Calculated properties

We ran HISS on an O dangling bond (backed by one Si) near the interface of SiO2 on the polar faces of 4H-SiC (3.3 Å into the amorphous SiO2 from interface 1, the Si face, (0001), of 4H-SiC against SiO2, total charge 0, reaction: O-H → bare O + H in a nearby bond) (remark: one path at one site in one model; the bonds that change differ from those named; not checked against measurements) and found that its barrier for the forward reaction is 3.06 eV, its barrier height for the reverse reaction is 1.14 eV and its ΔE = E_final − E_initial is 1.92 eV. When an O vacancy near the interface of amorphous SiO2 on amorphous InGaZnO4 (1.3 Å into the amorphous InGaZnO4 from interface 1, total charge 0, reaction: the O vacancy + H2 → 2 H on its cations) is calculated with HSE06 (remark: one path at one site in one model; not checked against measurements), the barrier for the forward reaction is 0.71 eV, the barrier height for the reverse reaction is 0.92 eV and the ΔE = E_final − E_initial is -0.21 eV. When a near-interface Si DB (back bonds to 2 Si + 1 Ge) in nitrided SiO₂/strained Si₀.₇₅Ge₀.₂₅(110) (lattice-matched to Si) (0.6 Å into the Si0.75Ge0.25 from interface 1, total charge 0, reaction: Si• + H2 → Si-H + H) is calculated with r2SCAN (remark: one path at one site in one model; the released atom ends up bonded, not free; the same calculation in HSE06 missed its lab check), the barrier for the forward reaction is 0.97 eV, the barrier height for the reverse reaction is 0.69 eV and the ΔE = E_final − E_initial is 0.28 eV. When a Si₂Ge≡Si• defect at a HfO₂/SiO₂ dielectric on Si₀.₇₅Ge₀.₂₅(001) pseudomorphic to Si (0.4 Å into the Si0.75Ge0.25 from interface 1, the upper (001) face of Si0.75Ge0.25 against SiO2, total charge 0, reaction: Si• + H2 → Si-H + H) is calculated with r2SCAN+rVV10 (remark: one path at one site in one model; the released atom ends up bonded, not free; a higher saddle may be missing; the same calculation in HSE06 missed its lab check), the barrier for the forward reaction is 1.40 eV. When an N dangling bond (backed by two Si) near the interface of Si3N4 on the polar faces of GaN (1.8 Å into the amorphous Si3N4 from interface 2, the N face, (000-1), of GaN against Si3N4, total charge 0, reaction: N-H → bare N + H on a nearby anion) is calculated with RPBE (remark: one path at one site in one model; not checked against measurements), the barrier for the forward reaction is 0.99 eV, the barrier height for the reverse reaction is 0.89 eV and the ΔE = E_final − E_initial is 0.09 eV. When a dangling bond of Si3≡Si• type near the Si(001)/SiO₂ interface (0.7 Å into the Si from interface 2, total charge +1, reaction: Si-H + H in a bond of the channel → bare Si + H2) is calculated with HSE06 (remark: one path at one site in one model; an end point may not be fully relaxed; the reactants have a lower arrangement; this method missed its lab check), the barrier for the forward reaction is 0.68 eV and the ΔE = E_final − E_initial is 0.36 eV. When near-interfacial V_O in an amorphous HfO₂/In₃GaZn₂O₈ bilayer, both layers amorphous (1.4 Å into the amorphous HfO2 from interface 2, total charge +1, reaction: H in the O vacancy → the vacancy + H on a nearby anion) is calculated with HSE06 (remark: one path at one site in one model; not checked against measurements), the barrier for the forward reaction is 1.23 eV, the barrier height for the reverse reaction is 0.98 eV and the ΔE = E_final − E_initial is 0.25 eV. When an O vacancy near the interface of monoclinic HfO2(001) on amorphous SiO2 (2.2 Å into the amorphous SiO2 from interface 1, total charge 0, reaction: Si-Si + H2O → Si-OH + H-Si) is calculated with RPBE (remark: one path at one site in one model; a route with other bond changes is lower; an end point may not be fully relaxed; may include a change elsewhere in the stack; not checked against measurements), the barrier for the forward reaction is 1.70 eV and the barrier height for the reverse reaction is 2.48 eV. When Si_2O≡Si dangling bond near the Si(001)/HfSiO₄ interface (0.6 Å into the Si from interface 2, the lower (001) face of Si against HfSiO4, total charge 0, reaction: Si• + HF → Si-F + H) is calculated with r2SCAN (remark: one path at one site in one model; the released atom ends up bonded, not free; not checked against measurements), the barrier for the forward reaction is 1.18 eV, the barrier height for the reverse reaction is 1.89 eV and the ΔE = E_final − E_initial is -0.72 eV. When an N dangling bond (backed by two Ga and one Al) near the interface of Si3N4 on the polar faces of Al0.25Ga0.75N (1.0 Å into the Al0.25Ga0.75N from interface 2, the N face, (000-1), of Al0.25Ga0.75N against Si3N4, total charge 0, reaction: N• + H2 → N-H + H) is calculated with RPBE (remark: one path at one site in one model; the bonds that change differ from those named; the released atom ends up bonded, not free; an end point may not be fully relaxed; more than one step, with one saddle converged; the path dips below its start; not checked against measurements), the barrier for the forward reaction is 0.51 eV.